Zn [Fm-3m]
functional: DFT (r2SCAN)
density of states within about 0.4 eV of the Fermi level: 0.301 states/eV per atom
Drude plasma energy (mean over directions): 11.63 eV
resistivity times mean free path, ρλ (mean over directions): 6.009 10⁻¹⁶ Ω m²
experimental value: Zn (P63/mmc): plasma energy 10 eV

Hf8Fe3Ni [P422, #89]
functional: optB88-vdW
density of states within about 0.4 eV of the Fermi level: 1.011 states/eV per atom

Zr6C5 [C2/m, #12], cell parameters taken from Ti6C5
functional: LAK
density of states within about 0.4 eV of the Fermi level: 0.202 states/eV per atom

Ta3NbPd4 [I4/mmm, #139]
functional: DFT (PBEsol)
density of states within about 0.4 eV of the Fermi level: 0.706 states/eV per atom
highest zone-centre vibration of the computed cell: 228.0 cm⁻¹
energy of mixing from NbPd and TaPd in the P4/mmm structure: -2.145 meV/atom

Ti6Nb4CoPd [I4/mmm]
functional: optB86b-vdW
density of states within about 0.4 eV of the Fermi level: 1.264 states/eV per atom

VPd2Ag [I4/mmm, #139], cell parameters taken from VPd2Cu
functional: DFT (PBEsol)
density of states within about 0.4 eV of the Fermi level: 0.747 states/eV per atom
highest zone-centre vibration of the computed cell: 291.2 cm⁻¹
largest spin moment on one atom: 1.200 μB

La2PBr2 [C2/m, #12]
functional: HISS
density of states within about 0.4 eV of the Fermi level: 0.257 states/eV per atom

3R-NbS2 [R3m]
functional: vdW-DF2
density of states within about 0.4 eV of the Fermi level: 0.759 states/eV per atom

LiRh6Si4 [P-6m2]
functional: DFT (r2SCAN)
density of states within about 0.4 eV of the Fermi level: 0.407 states/eV per atom

C2GeSi5 [Pmm2, #25]
functional: DFT (r2SCAN)
density of states within about 0.4 eV of the Fermi level: 0.057 states/eV per atom
highest zone-centre vibration of the computed cell: 810.9 cm⁻¹

TiMo2Al9 [Fmmm, #69]
functional: DFT (PBEsol)
density of states within about 0.4 eV of the Fermi level: 0.387 states/eV per atom
shear modulus (Hill average): 79.51 GPa
Young's modulus (Hill average): 199.5 GPa
Poisson's ratio (Hill average): 0.255
longitudinal speed of sound in a polycrystal: 7.360 km/s
transverse speed of sound in a polycrystal: 4.223 km/s

Fe2SnPb [Imm2, #44]
functional: DFT (r2SCAN)
density of states within about 0.4 eV of the Fermi level: 0.532 states/eV per atom
spin polarisation near the Fermi level: -21.85 %
highest zone-centre vibration of the computed cell: 242.3 cm⁻¹
largest spin moment on one atom: 2.748 μB
energy of mixing from FeSn and FePb in the P6/mmm structure: 9.030 meV/atom

BaPdZnGa [Cm, #8]
functional: DFT (r2SCAN)
density of states within about 0.4 eV of the Fermi level: 0.568 states/eV per atom

VTaNbC3 [P-3m1, #164], cell parameters taken from TiTaNbC3
functional: DFT (PBEsol)
density of states within about 0.4 eV of the Fermi level: 0.435 states/eV per atom

Hf10ZnCd [I4/mmm]
functional: HSEsol
density of states within about 0.4 eV of the Fermi level: 0.808 states/eV per atom

SrCoIn2 [Cmcm, #63]
functional: v2-sregTM
density of states within about 0.4 eV of the Fermi level: 0.913 states/eV per atom

Ta10NiIr [P-1, #2]
functional: DFT (PBEsol)
density of states within about 0.4 eV of the Fermi level: 0.745 states/eV per atom
shear modulus (Hill average): 80.27 GPa
Young's modulus (Hill average): 215.3 GPa
highest zone-centre vibration of the computed cell: 194.6 cm⁻¹
Poisson's ratio (Hill average): 0.341
longitudinal speed of sound in a polycrystal: 4.421 km/s

TiMo3S6Te2 [P3m1, #156]
functional: r2SCAN+D3(BJ)
density of states within about 0.4 eV of the Fermi level: 0.221 states/eV per atom
shear modulus (Hill average): 33.40 GPa
Young's modulus (Hill average): 82.93 GPa
elastic constant C11: 185.3 GPa
elastic constant C12: 49.72 GPa
elastic constant C13: 12.35 GPa

PtNi3Ge2 [P4mm, #99]
functional: DFT (PBEsol)
density of states within about 0.4 eV of the Fermi level: 0.286 states/eV per atom

Sc2Mn2Ni3Rh [Fmmm, #69]
functional: DFT (r2SCAN)
density of states within about 0.4 eV of the Fermi level: 0.415 states/eV per atom
spin polarisation near the Fermi level: -29.31 %
highest zone-centre vibration of the computed cell: 288.8 cm⁻¹
largest spin moment on one atom: 3.966 μB
energy of mixing from ScMnRh2 and ScMnNi2 in the P4/mmm structure: -11.99 meV/atom

Hf2Pb [I4/mcm, #140]
functional: DFT-LDA
density of states within about 0.4 eV of the Fermi level: 0.458 states/eV per atom

La2CoAg3Si4 [C222]
functional: AM05
remark: not the ground state
density of states within about 0.4 eV of the Fermi level: 0.519 states/eV per atom
spin polarisation near the Fermi level: -27.74 %
largest spin moment on one atom: 0.878 μB

rock-salt LuSe [Fm-3m]
functional: hybrid DFT (HSE06)
density of states within about 0.4 eV of the Fermi level: 0.409 states/eV per atom
highest zone-centre vibration of the computed cell: 188.3 cm⁻¹

BaCaAu2Ag2 [C2/m]
functional: BEEF-vdW
density of states within about 0.4 eV of the Fermi level: 0.362 states/eV per atom

Co2SiGe3 [Pn-3m, #224]
functional: LAK
density of states within about 0.4 eV of the Fermi level: 0.395 states/eV per atom

Ta [Im-3m, #229]
functional: DFT-LDA
density of states within about 0.4 eV of the Fermi level: 1.300 states/eV per atom

V3Ag2 [Fmmm, #69]
functional: hybrid DFT (HSE06)
density of states within about 0.4 eV of the Fermi level: 0.517 states/eV per atom

LaLuSbBi [Cm, #8]
functional: hybrid DFT (HSE06)
density of states within about 0.4 eV of the Fermi level: 0.106 states/eV per atom

RhCu5 [P2/m, #10]
functional: DFT-LDA
density of states within about 0.4 eV of the Fermi level: 0.536 states/eV per atom

Pb2TeSe6 [C2/m, #12]
functional: DFT (PBEsol)
remark: doubtful
density of states within about 0.4 eV of the Fermi level: 0.310 states/eV per atom

LuIn [P4/mmm]
functional: DFT (PBEsol)
density of states within about 0.4 eV of the Fermi level: 0.719 states/eV per atom
highest zone-centre vibration of the computed cell: 150.8 cm⁻¹

La3Y3Zn3AlGa2 [Imm2, #44]
functional: DFT (r2SCAN)
density of states within about 0.4 eV of the Fermi level: 0.686 states/eV per atom